DFT results

## one Ti atom on free-standing monolayer 1H-MoS2 with a vacancy of one Mo and all its six S neighbours
r²SCAN+rVV10 results
remark: this method missed its lab check; the top is a crossing of two electronic states; the empty opening is metastable
transition-state energy relative to the isolated atom, for passage through the sheet: -6.64 eV
transition-state energy for passing through the sheet, relative to bulk Ti: -1.77 eV
saddle-point energy for permeation through the sheet, relative to an adatom on the pristine sheet: -4.20 eV

## the reaction Mo(PhEt)2* → Mo(cyclo[C(CHCH3)CHCHCHCHCH])(PhEt)* + H* on Mo(110) precovered with 1.1 PhEt per nm², 1.75 nm² cell, PhEt: ethylbenzene
RPBE//rev-vdW-DF2 results
change in transition-state energy from the clean surface, with both energies relative to the gas: 0.74 eV

## monoclinic (P21/c) HfO2 with Ca on 3.12% of the cation sites and compensating vacancies on 1.56% of the O sites, clamped to the polar phase's (001) plane at -1% biaxial strain, in its own lowest orientation, one quasi-random Hf31CaO63 cell
r²SCAN+rVV10 results
β: 98.4 degrees
V per cation: 33.78 Å3
mean biaxial stress (tension positive): -5.4 GPa

## non-crystalline InGaZnO4 formed by cooling at 270 kelvin per picosecond, Ga atom (with a share of the trapped electrons; neighbours O at 1.88, 1.88 and 1.93 Å; nearest metal In at 2.64 Å; 2.56 Å from the defect) at interstitial H (charge -1; as a hydroxyl; nearest metals Zn at 2.4 Å, Zn at 2.4 Å, In at 2.5 Å, Ga at 2.6 Å and In at 2.6 Å)
r2SCAN results
remark: a learned potential made the glass; metals trap two of the electrons, and in HSE06 such forms are almost never as stable as charge +1
ns(defect) − ns(no defect) within the same atom's sphere: 0.07

## release of N,N'-dimethylacetamidinate from adsorbed Al(Me-amd)(C2H5) as Me-amd*, leaving Al(C2H5)*, on Al/Ir-terminated IrAl(110), Me-amd: N,N'-dimethylacetamidinate
rev-vdW-DF2 results
remark: this method puts whole depositions too far uphill
reaction energy at infinite separation of the adsorbed species: -0.02 eV

## Si, defect pair of a Fe interstitial defect and B at a substitutional site (Fe_i–B_Si), charge +1, spin 2, about Cs symmetry, nucleus: Si with 1 B at 2.10 Å and 3 Si at 2.39 Å, 4.27 Å from the atom with the most spin
HSE06 results
remark: the isotropic part lacks core polarization
Si-29 contact hyperfine constant: -9.79 MHz
axial spin-dipolar term b of the ²⁹Si A-tensor (A∥ = a_iso + 2b): -1.23 MHz

## amorphous oxide of In and Zn in the atomic ratio 2:1, In atom (with a share of the trapped electrons; neighbours O at 2.21, 2.22, 2.25 and 2.36 Å; nearest metal Zn at 2.72 Å; 1.84 Å from the defect) at an O vacancy holding one H (charge -1; as H on metal; the missing O was bonded to 3 In and 1 Zn; nearest metals Zn at 1.8 Å, In at 1.8 Å, In at 2.2 Å, Zn at 2.9 Å and In at 3.2 Å)
HSE06 ΔSCF on r²SCAN geometries results
remark: not checked against measurements; a learned potential made the glass; it may ionize in a larger cell; metals trap two of the electrons, and in HSE06 such forms are almost never as stable as charge +1; without the cell's charged background, about 0.2 eV higher per unit of positive charge
ΔBE(In 3d) relative to the In mean in the defect-free film: -0.26 eV

## the gas-phase dissociation SiMe(OH) → Si(OH) + CH3
ωB97M-V//ωB97X-D3(BJ) results
remark: not checked against measurements
BDE at 0 K: 3.23 eV

## Mg/1T-HfS2 monolayer with one upper-face S monovacancy (one Mg atom, no substrate)
HSE06+rVV10 on r²SCAN+rVV10 geometries results
remark: not checked against measurements; may not be converged; assumes that the spin changes freely
top-to-bottom penetration barrier (Eb) from the as-landed adsorbed state: 3.26 eV
activation energy for passing through the sheet from below, starting from the landing site: 2.16 eV

## otherwise H-terminated Si(110), reaction Br* + H* → HBr(g) (recombinative desorption) at two bonded surface atoms (Si-Br and Ge-H), surface supercell of 1.25 nm²
rev-vdW-DF2//r²SCAN+rVV10 results
remark: not checked against measurements
reaction energy ΔEr to the isolated products: 2.40 eV
ΔE_rxn (adsorbed products, before desorption): 2.09 eV
desorption energy of the volatile product: 0.31 eV

## gas-phase ligand exchange Cu(acac)2 + AlCl3 → Cu(acac)Cl + Al(acac)Cl2, acac: acetylacetonate
PBE0-D3(BJ) on a saddle from the learned potential OrbMol-v2 results
remark: not checked against measurements; DFT didn't confirm this saddle
electronic energy of the doublet transition state relative to the separated reactants: -117.5 kJ mol⁻¹

## gaseous RuH2(CO), name: carbonyldihydridoruthenium
ωB97M-V without VV10//ωB97X-D3(BJ) results
remark: not checked against measurements
orientationally averaged static electronic polarizability: 7.63 Å3